Calculated properties

crystal, space group, case, method, result, experiment
cubic Al32O, P-43m, spin-restricted, r2SCAN meta-GGA, density 2.80 g/cm³; states at Fermi level 0.33 per eV per atom, -
chalcopyrite-type P2SiZn, -, -, r²SCAN+rVV10, density 3.44 g/cm³; energy above competing phases -161 meV/atom; cohesive energy 3.79 eV/atom, density = 3.39 g/cm³ (X-ray)